{"formula": "In(CH3)3 adsorbed on the clean TiC(100) surface", "case": "0.82 intact molecules per nm²", "xc": "r2SCAN+rVV10", "remark": "this method missed its lab check; at best metastable, as a reacted form is lower in r2SCAN+rVV10", "E_slab+ads − E_slab − E_ads,free [eV]": -1.46}
{"formula": "the reaction (CH3)2NNH2* → N(CH3)2* + NH2* on Mo(110) precovered with 5.3 Br per nm²", "case": "1.12 nm² cell", "xc": "r2SCAN+rVV10//rev-vdW-DF2", "remark": "the same calculation in rev-vdW-DF2 missed its lab check on clean surfaces' barriers; the layer rearranges into a higher form than its reference, and a lower one may exist", "forward activation barrier from the adsorbed reactant [eV]": 0.51, "ETS(covered) − ETS(clean), both relative to the gas phase [eV]": 0.79}
{"formula": "ordered AlSb0.125As0.875", "sg": "F-43m, cubic", "case": "bromine-for-antimony substitution, ordered alloy", "xc": "DFT-HSE06", "transition level ε(0/2+) measured from the VBM [eV]": 1.37, "transition level ε(0/2+) measured down from the CBM [eV]": 0.30}
{"formula": "zircon (ZrSiO4)", "case": "yttrium-for-zirconium substitution, charge 0, spin 1/2, about C1 symmetry, nucleus: Si with 4 O at 1.61 to 1.66 Å, 2.93 Å from the atom with the most spin", "xc": "r2SCAN on HSE06 geometries", "remark": "the defect's images may have set the spin's place; the isotropic part lacks core polarization", "²⁹Si Fermi contact term [MHz]": 13.8, "²⁹Si anisotropic hyperfine parameter b (with A∥ = a + 2b) [MHz]": -0.50}
{"formula": "bulk solid phase of GaF3", "sg": "R-3c", "case": "etch reaction GaF3(s) + 2 NH3(g) → GaF(NH2)2(g) + 2 HF(g)", "xc": "ωB97M-V//r2SCAN+rVV10", "remark": "only r2SCAN+rVV10 has a lab check's verdict", "ΔE_overall per atom removed [eV]": 3.41}
{"formula": "Mg-doped Σ5 (001) twist grain boundary of fcc Ir", "case": "Ir-site substitution, solute areal density 1.35 nm⁻²", "xc": "r2SCAN + Landauer transport", "remark": "this method missed its lab check on pure metals' clean boundaries; may not be converged", "ΔRA relative to the clean boundary [fΩ m²]": 0.097, "specific resistance [fΩ m²]": 0.701, "average electron reflection coefficient [%]": 58.7, "area-normalised Landauer conductance, G/A [×10¹⁵ S/m²]": 0.8372}
{"formula": "ordered Hf0.5Zr0.5O2", "sg": "Pc, monoclinic", "case": "tungsten-for-hafnium substitution paired with a hydrogen interstitial defect, polar orthorhombic phase, Hf and Zr in alternate (001) planes, charge 0, spin 1/2, about C1 symmetry, nucleus: Zr with 7 O at 2.04 to 2.26 Å, 3.49 Å from the atom with the most spin", "xc": "PBEsol on HSE06 geometries", "remark": "not checked against measurements", "⁹¹Zr quadrupole coupling constant CQ [MHz]": 21.9}
{"formula": "α-quartz SiO2(0001) with 9.7 geminal silanols per nm², after adding 2.8 HF per nm²", "case": "one impact of a neutral 50 eV Ar atom, incident along the normal, on a line that passes 1.49 Å from H 2.4 Å above the top and 1.65 Å from O 1.6 Å above the top, slab at 0 K", "xc": "r2SCAN molecular dynamics", "remark": "not checked against measurements; one trajectory, not a mean", "exit angle of the H2O (loose before the impact) ejected from the front (from the normal) [degrees]": 31}
{"formula": "single GaSe sheet on a polar monolayer In2Te3 substrate of the α-In2Se3 structure type", "case": "(2×2)/(√3×√3)R30° supercell, polar layer strained to match, polarization pointing toward GaSe on its tetrahedral side", "xc": "rev-vdW-DF2 with spin-orbit coupling", "remark": "not checked against measurements", "conduction band minimum of GaSe relative to the vacuum level below the polar layer [eV]": -4.694}
{"formula": "F-covered AlN(0001) having three F atoms for each four uppermost Al, at an adsorbed HF coverage of 2.0 nm⁻²", "case": "periodic surface cell, 1.00 nm² in area", "xc": "r2SCAN+rVV10", "remark": "a rebuilt layer, which a real surface needn't reach; from a provisional projection; the polar slab has an unscreened field", "F-Al ICOHP (avg.), added F attached to 1 Al [eV]": -7.54, "mean BO(F–Al) by ICOBI, added F bonded to 1 Al": 0.59}
{"formula": "ordered Mg0.5Zn0.5Se", "sg": "P-4m2, tetragonal", "case": "palladium-for-zinc substitution, ordered alloy", "xc": "G0W0 from r2SCAN + r2SCAN+rVV10 relaxation energies", "remark": "less sure for a partly filled d or f shell; a charge may not be stable; the host's gap may be too narrow; not converged with the cell's size; not checked against measurements", "transition level ε(2-/-) measured from the VBM [eV]": 3.23}
{"formula": "interstitial Ca in amorphous Zn2SiO4", "case": "in charge state +2, mean value across supercells", "xc": "DFT-r2SCAN", "remark": "a learned potential made the glass", "Bader charge of calcium (Ca) at the beginning of the diffusion hop [e]": 1.66, "total magnetization at the starting point of the migration path [Bohr magnetons]": 0.0, "dNN(Ca) in the initial state of migration [Å]": 2.29, "deformation energy of the glass, initial site of the hop [eV]": 2.36}
{"formula": "Ge(100)-(2×1) with one OH and one H on each dimer, all OH on the same side of the dimer row, after replacing 0.8 OH per nm² by Cl", "case": "periodic surface cell, 1.28 nm² in area", "xc": "r2SCAN+rVV10", "remark": "from a provisional projection", "mean ICOHP in the starting surface of the germanium–germanium back bonds that remain intact, surface Ge subsequently bonded to 1 added Cl [eV]": -5.10, "⟨ICOHP⟩ of intact Ge–Ge backbonds, after modification, surface Ge with 1 added Cl [eV]": -5.06}
{"formula": "CHOH* dissociation to HCO* + H* over ε-TaN(10-11) with N termination", "xc": "r2SCAN+rVV10//rev-vdW-DF2", "remark": "the same calculation in rev-vdW-DF2 missed its lab check", "forward activation barrier from the adsorbed reactant [eV]": 0.46}
{"formula": "amorphous In-Ga-O with In:Ga = 2:1", "case": "In atom (bonded to 5 O at 2.07 to 2.34 Å), quenched, defect-free, sample ID 6", "xc": "LAK on r2SCAN geometries", "remark": "such values missed their lab check, which had only other elements; a learned potential made the glass", "¹¹⁵In nuclear quadrupole coupling constant (C_Q) [MHz]": -129}
{"formula": "a-InGaZnO4 (low density, 4.75 g/cc)", "case": "O atom (neighbours Ga at 1.84 Å (which has 4 O), Zn at 1.91 Å (4 O), In at 2.00 Å (5 O)), quenched, defect-free, sample ID 7, 1 eV broadening applied, energy calibrant: measured ZnO peak", "xc": "r2SCAN with half a core hole", "remark": "such values missed their lab check; a learned potential made the glass", "O K-edge XANES onset energy at σ = 0.25 Mb [eV]": 531.86, "absorption-weighted mean photon energy ⟨E⟩ at the O K edge from 528 to 548 eV [eV]": 539.03, "oxygen K-edge absorption peak energy (1st of 3 peaks) [eV]": 535.0, "E_peak (O K-edge XAS, 2nd of 3 peaks) [eV]": 536.9, "O K-edge XANES peak position (peak 3 of 3) [eV]": 540.6}